DFT results

* trigonal Li<sub>2</sub>Ag<sub>2</sub>ScTe<sub>4</sub> in P-3m1: optB86b-vdW formation enthalpy -0.69 eV atom⁻¹
* orthorhombic Sc<sub>4</sub>SiS<sub>2</sub> in Cmcm: r2SCAN meta-GGA formation enthalpy -1.49 eV atom⁻¹
* orthorhombic GdRuBe<sub>2</sub>B<sub>2</sub> in Pbam: r2SCAN meta-GGA formation enthalpy -0.33 eV atom⁻¹
* orthorhombic Ba<sub>9</sub>Cd<sub>4</sub>Sb<sub>8</sub>Te in Pbam: r²SCANh formation enthalpy -1.19 eV atom⁻¹
* cubic CaRh<sub>2</sub>O<sub>4</sub> in Fd-3m: r2SCAN meta-GGA formation enthalpy -1.60 eV atom⁻¹
* cubic NbNi<sub>4</sub>Zn in F-43m: r2SCAN meta-GGA formation enthalpy -0.20 eV atom⁻¹
* NiAs-type VTe: r2SCAN meta-GGA formation enthalpy -0.64 eV atom⁻¹
* monoclinic Nb<sub>3</sub>V<sub>3</sub>O<sub>8</sub> in Cm: r²SCAN+U formation enthalpy -2.40 eV atom⁻¹
* hexagonal V<sub>2</sub>Os<sub>7</sub>C in P-6m2: r2SCAN meta-GGA formation enthalpy -0.12 eV atom⁻¹
* monoclinic BiScO<sub>4</sub> in P2/c: r2SCAN meta-GGA formation enthalpy -2.14 eV atom⁻¹
* rhombohedral ordered Mg<sub>0.5</sub>Hg<sub>0.5</sub>S in R-3m: HSE06 hybrid DFT formation enthalpy -0.86 eV atom⁻¹
* rhombohedral CdTiO<sub>3</sub> in R3c: r2SCAN meta-GGA formation enthalpy -2.52 eV atom⁻¹ [experiment: CdTiO3 (hexagonal, R-3): formation enthalpy = -1186.6 kJ/mol (298 K)]
* orthorhombic In<sub>2</sub>SnO<sub>5</sub> in Cmcm: HSE06 hybrid DFT formation enthalpy -1.61 eV atom⁻¹
* tetragonal NiTiO<sub>4</sub> in I4<sub>1</sub>md: r²SCAN+U formation enthalpy -1.88 eV atom⁻¹
* hexagonal Sc<sub>2</sub>Be<sub>2</sub>Se in P-6m2: DFT (PBEsol) formation enthalpy -0.71 eV atom⁻¹
* rhombohedral LaYSbTe in R3m: r²SCAN+rVV10 formation enthalpy -1.62 eV atom⁻¹